Computed values

crystal; symmetry; case; functional; remark; result
monoclinic gallium oxide; -; nearest-neighbor Zr_Ga–Al_Ga pair, charge +1, on the Ga site with 6 O at 1.94 to 2.07 Å, atom: Zr with 6 O at 2.02 to 2.20 Å, part of the defect; r²SCAN ΔSCF; such values missed their lab check, which had only other elements; "Zr 3d core-level binding energy shift relative to substitutional Zr on the Ga site in charge state +1 0.02 eV; initial-state contribution to the Zr 3d core-level shift relative to substitutional Zr on the Ga site in charge state +1 0.01 eV; final-state contribution to the Zr 3d core-level shift relative to Zr on the Ga site in charge state +1 0.01 eV"
bilayer of a-ZrO2 on top of a-Al2O3; -; "Zr atom (bonded to 5 O at 2.01 to 2.19 Å and 1 Al at 3.15 Å; 2.1 Å from the defect's centre; 1.0 Å into the amorphous ZrO2 from the interface) at an O vacancy (charge 0; 0.1 Å into the amorphous Al2O3 from the interface) in a stack"; r²SCAN ΔSCF on HSE06 geometries; "atoms' shifts narrowly missed their lab check; one small model of the interface"; ΔE_B(Zr 3d) relative to the same atom in the defect-free system -0.61 eV
orthorhombic Hf0.5Zr0.5O2(100)/amorphous SiO2 stack; -; "Zr atom (bonded to 1 H at 2.02 Å and 6 O at 2.15 to 2.33 Å; bonded to the added H; 1.5 Å into the orthorhombic Hf0.5Zr0.5O2 from the interface) at an O vacancy with added H (charge 0; spin moment 1 μB; 0.7 Å into the orthorhombic Hf0.5Zr0.5O2 from the interface) in a stack"; PBEsol ΔSCF on HSE06 geometries; "atoms' shifts narrowly missed their lab check; one small model of the interface; the alloy is an ordered stand-in; the mean of any spin-split line"; Zr 3d core-level binding-energy shift relative to the mean line inside the defect-free orthorhombic Hf0.5Zr0.5O2 -1.34 eV
orthorhombic Hf0.5Zr0.5O2 sandwiched between W(001) electrodes with 6.0 additional O atoms/nm²; -; "Zr atom (bonded to 7 O at 2.05 to 2.49 Å; 2.3 Å from the defect's centre; 3.0 Å into the orthorhombic Hf0.5Zr0.5O2 from the electrode's outer plane that the polarization points towards) at an O vacancy (2.1 Å into the orthorhombic Hf0.5Zr0.5O2 from the electrode's outer plane that the polarization points towards) in a stack"; PBEsol ΔSCF on r²SCAN geometries; "atoms' shifts narrowly missed their lab check; one small model of the interface; the stack has a lower, rebuilt form; without the defect, a final state screened by an electron from the metal, up to 1 eV under the poorly screened one; a final state screened by an electron from the metal, up to 1 eV under the poorly screened one"; "ΔE_B(Zr 3d) relative to the same atom in the defect-free system 0.21 eV; initial-state part of the defect-induced Zr 3d BE shift (same atom, with vs. without the defect) 0.29 eV; final-state component of the Zr 3d CLS vs. the same atom in the defect-free cell -0.08 eV"
baddeleyite (zirconia); -; nearest-neighbor V_O–Ca_Zr pair, charge -2, on the O site with 3 Zr at 2.05 to 2.16 Å, atom: Zr with 6 O at 2.05 to 2.33 Å, 2.0 Å from the defect; HSE06 ΔSCF on r²SCAN geometries; such values missed their lab check, which had only other elements; Zr 3d XPS chemical shift relative to the defect-free host -1.86 eV
HZO (HfZrO4); Pc; nearest-neighbor V_O–La_Zr pair, polar orthorhombic phase, Hf and Zr in alternate (001) planes, charge +1, on the O site with 2 Zr at 2.04 to 2.16 Å and 1 Hf at 2.13 Å, atom: Zr with 7 O at 2.00 to 2.89 Å, 2.4 Å from the defect; HSE06 ΔSCF on r²SCAN geometries; such values missed their lab check, which had only other elements; Zr 3d XPS chemical shift relative to the defect-free host 0.19 eV